| crystal | space group | system | method | remark | result |
|---|---|---|---|---|---|
| CoCl$_2$(10$\bar{1}$4) surface with one added formula unit of CoCl$_2$ | - | reaction CoBr2* → CoBr2(g) at the added Co atom (originally bonded to 4 Cl), 1.49 nm² supercell | RPBE//r2SCAN+rVV10 | not checked against measurements; its electronic state is in doubt | ΔE$_{des}$ of the etch product 0.35 eV |
| α-cristobalite SiO$_2$(101) surface with 4.9 single silanol groups per nm² | - | adsorbed product of the step O-WF5* + N2H4 → O-WF4(NHNH2)* + HF (earlier: WF6 binds at O-H and loses F as HF), coverage = 0.61/nm2 | r2SCAN on r2SCAN+rVV10 geometries | the product may have lower forms | adsorption-induced vacuum level shift ΔE$_{vac}$ (relative to the surface without adsorbate) 0.13 eV |
| reaction Ni(CH2CHCH2)Cp(g) + 5 AlH3(N(CH3)3)(g) → NiAl3(s) + AlH2Cp(g) + AlH2(CH2CHCH2)(g) + 5 N(CH3)3(g) + 11/2 H2(g) | - | - | r2SCAN+rVV10//rev-vdW-DF2 | this method missed its lab check, putting depositions too far uphill | reaction energy (electronic) -0.45 eV; reaction free energy at 200 °C with each gas at 1 bar -4.74 eV; reaction free energy at 300 °C with each gas at 1 bar -5.56 eV; reaction free energy at 400 °C with each gas at 1 bar -6.38 eV |
| Hf(OH)$_3$-NHHf(OH)$_3$ + H$_3$PO$_4$ reaction in water (Hf–N cleavage, cluster model of an oxidized Hf nitride surface) | - | 3 extra explicit H2O, [etchant] = 1 M, incoming ligand coordinates to the metal first | ωB97M-V/C-PCM//B3LYP-D4 | this method missed its lab check; another path, with a much lower barrier, may be taken instead; rough, as its top isn't a saddle; the metal has fewer neighbors than in many solids, so may react far more easily than its film; the metal may hold too few waters; ωB97M-V's barriers on metals are below measured ones; forms with a further bridge, which can be much lower, were left out | log10(k$_{Eyring}$/s⁻¹) per bond at 25 °C with 1 mol/L etchant -0.1 |
| reaction Ir(MeCp)(chd)* + O* → Ir(cyclo[C(CH2)CHCHCHCH])(chd)* + OH* on Ir(100) | - | chd: 1,3-cyclohexadiene | harmonic transition-state theory on r2SCAN+rVV10//rev-vdW-DF2 | the same calculation in rev-vdW-DF2 missed its lab check on barriers; an adsorbate's ring lies on the surface, and has nearly left its metal | log10 of the forward rate constant in s⁻¹ at 200 °C, per site at unit coverages 3.9; log10 of the forward rate constant in s⁻¹ at 300 °C, per site at unit coverages 5.5; log10 of the forward rate constant in s⁻¹ at 400 °C, per site at unit coverages 6.5; log10 of the backward rate constant in site⁻¹ s⁻¹ at 300 °C and unit coverages -9.3 |
| ordered Hf$_{0.5}$Zr$_{0.5}$O$_2$ | Pc, monoclinic | W dopant on a Hf site (W$_\text{Hf}$), polar orthorhombic phase, Hf and Zr in alternate (001) planes, charge -1, spin 3/2, about C1 symmetry, nucleus: O with 2 Zr at 2.01 to 2.14 Å and 1 W at 2.06 Å, 2.06 Å from the atom with the most spin | DD-PBE0 on HSE06 geometries | the sign means little, as η is near 1 | e²qQ/h for ¹⁷O -2.24 MHz |
| NiSi$_2$ | Fm$\bar{3}$m, cubic | Ta dopant on a Ni site (Ta$_\text{Ni}$) | r2SCAN | not checked against measurements | heat of solution of tantalum (references: bulk Ta and bulk Ni) 3.01 eV |
| Mg_6 cluster adsorbed on Pt(111) | - | lowest-energy structure found, unreacted with the surface | RPBE | the same calculation in r2SCAN+rVV10 missed its lab check; a larger cell may hold a lower, longer shape | island binding energy per atom with respect to well-separated adatoms (> 0 if bound) -0.27 eV; binding energy of one atom to the rest of the adsorbed cluster, relative to an isolated adatom (positive if bound) -0.40 eV; energy per metal atom referenced to the bulk phase of the metal -1.06 eV; E$_{bind}$ per atom, free-atom reference (positive = stable) 2.39 eV; ΔE of fission into supported clusters of size 4 and 2 -0.53 eV; ΔE of fission into supported clusters of size 3 and 3 -0.76 eV |
| amorphous multicomponent oxide with In, Ga and Zn cations in a mole ratio of 3:1:1 | - | Ga atom (bonded to 5 O; 3.56 Å from the defect) at interstitial H (charge -1; as H on metal; nearest metals In at 1.8 Å, In at 2.3 Å, In at 2.7 Å, In at 3.0 Å and Ga at 3.2 Å) | LAK on r2SCAN geometries | such values missed their lab check; a learned potential made the glass; usually not the lowest form at this charge | nuclear quadrupole coupling constant C_Q of ⁷¹Ga -23.6 MHz |
| clean wz-ZnO(10$\bar{1}$0) surface | - | ordered monolayer of the alcohol C4H10O (R-OH → RO* + H*, R = butyl, H* on a surface anion), packing density 4.47 molecules/nm², 3 per supercell | rev-vdW-DF2 | this kind of calculation missed its lab check; such tilts were far too large; protons moved, so the layer isn't quite the equation's product | avg. tail tilt vs. surface normal 48 deg |
| gaseous Cr(C6H6)(CO)2⁻ | - | doublet, anion of: (benzene)dicarbonylchromium | ωB97X-D3(BJ) | - | E$_{ZPE}$ 3.196 eV |
| a (100) superlattice of anatase TiO2 and HfO2 | - | 3 and 1 cation planes in turn, stress-free, space group P21/m, the ideal anatase cell's axes | r2SCAN+rVV10 | not checked against measurements | a-axis lattice constant 3.810 Å; b lattice parameter 3.842 Å; lattice parameter c 9.827 Å; cell volume per formula unit 35.96 Å^3; max. cell-angle deviation from 90° 0.5 deg |
| non-crystalline HfO$_2$ confined between the (001) faces of two TiN electrodes | - | Hf atom (bonded to 6 O at 1.95 to 2.50 Å and 1 N at 2.31 Å; bonded to the added O; 2.4 Å into the amorphous HfO2 from the electrode's outer plane) at interstitial O (1.9 Å into the amorphous HfO2 from the electrode's outer plane) in a stack | r2SCAN ΔSCF | atoms' shifts narrowly missed their lab check; one small model of the interface; the stack has a lower, rebuilt form; includes a wider rearrangement of the stack; atoms move off their sites; without the defect, a final state screened by an electron from the metal, up to 1 eV under the poorly screened one; a final state screened by an electron from the metal, up to 1 eV under the poorly screened one; the frozen core made Hf's shifts 21% too large in test molecules | Hf 4f CLS vs. the same atom with the defect absent 0.85 eV |
| argutite (GeO$_2$) | - | Hg dopant on a Ge site (Hg$_\text{Ge}$), charge +1, spin 1/2, about D2h symmetry | DD-PBE0 on HSE06 geometries | - | total spin population on the Ge atoms 0.00 electrons; total spin population on the Hg atoms 0.23 electrons; total spin population on the O atoms 0.76 electrons |
| wurtzite AlN with Si on 6.25% of the cation sites and compensating vacancies on 2.08% of the cation sites | - | (0001) film at -1% biaxial strain, one quasi-random Al44Si3N48 cell, uniform polarization reversal through the layered hexagonal structure | r2SCAN+rVV10 | - | V/N$_{cation}$ at the transition state 18.26 Å^3; axial ratio c/a at the transition state 1.466; calculated band gap (at the transition state) 3.95 eV |
| TiBr4 adsorbed on Al-terminated Al3Ti(110) precovered with 7.1 CH3 per nm² | - | 1.4 nm² cell | optB88-vdW//rev-vdW-DF2 | the same calculation in rev-vdW-DF2 missed its lab check on clean surfaces; an adsorbed state may be short-lived; the program warned about an electronic state; the layer has a lower arrangement that the search missed; the search may have missed a lower arrangement of the layer; the layer is metastable; it binds differently on the clean surface | E$_{ads}$ − E$_{ads}$(clean surface), positive if weaker 1.72 eV |
| cubic Y$_2$O$_3$ | - | interstitial H neighboring a Ge dopant on an Y site (H$_\text{i}$–Ge$_\text{Y}$), charge 0, C1 symmetry, local vibrational mode: the 2nd highest of 3, a bend or wag of H across its bond to O | r2SCAN | - | harmonic frequency shift on replacing the defect's hydrogen with deuterium -241.1 1/cm; H/D wavenumber ratio in the harmonic approximation on deuteration of the defect 1.370; change in harmonic vibrational frequency on ¹⁸O labelling of one ¹⁶O lying 1.00 Å from the H of the defect -1.4 1/cm |
| aqueous conversion of [Sc(C4H5O6)(H2O)6]²⁺ (dodecahedral, singlet, ligand bound by 1 alcohol OH and 1 carboxyl O, protonated at alcohol O, carboxyl O and coordinated alcohol O) to [Sc(C4H5O6)(H2O)5]²⁺ (square antiprismatic, singlet, ligand bound by 1 alcohol OH and 2 carboxyl O, protonated at alcohol O, carboxyl O and coordinated alcohol O) | - | balanced by liquid water; ligand, in any protonation state: L-tartrate | ωB97M-V/SMD//B3LYP-D4 with no outer waters | not checked against measurements | change in standard Gibbs free energy at 25 °C -0.9 kJ/mol |
| H interstitial in amorphous Ga-Zn-O (Ga:Zn = 1:5) | - | sample #2, 150 atoms | DD-PBE0 | a learned potential made the glass; the activation energy is too high, to judge by measurements | percolation barrier for migration, referenced to the deepest site, charge +1 1.74 eV |
| one Ca atom on a free-standing trigonal-prismatic (1H) MoSe$_2$ monolayer lacking one Se atom in the upper face and the Se atom directly beneath it | - | - | rev-vdW-DF2 on r2SCAN+rVV10 geometries | not checked against measurements | out-of-plane migration barrier through the layer from the landing site 3.75 eV |
| HN(CH$_3$)$_2$ on the θ-CuAl$_2$(101) surface terminated by Al and Cu | - | - | rev-vdW-DF2 | - | shortest N-Al distance (adsorbate N, surface Al) 2.07 Å; longest C-N bond length in the adsorbate 1.49 Å |
| 4H-SiC | P63mc | B on Si's site next to Ga on Si's site, 4H polytype, charge 0, C1 symmetry, local vibrational mode: the 2nd highest of 2, mostly of atoms other than the defect's B, in a phonon gap | r2SCAN | its lab check passed, but had no case like this | harmonic vibrational frequency shift on substituting ¹⁰B for the defect's ¹¹B 1.7 1/cm |
| one carbon atom introduced into the amorphous Ru$_{70}$Ta$_{30}$ structure | - | not ZPE-corrected, mean across cells | r2SCAN | not checked against measurements; a learned potential made the glass | dissolution energy at the most stable site, per atom, with diamond as reference -0.20 eV |
| Al$_3$Zr | I4/mmm, tetragonal | vacant Al site neighboring interstitial N (Va$_\text{Al}$–N$_\text{i}$), V_Al on Wyckoff 4e, D0_23-type | PBEsol + defect scattering theory | not checked against measurements | orientationally averaged specific residual resistivity (dilute limit) 36.8 μΩ cm per at.% |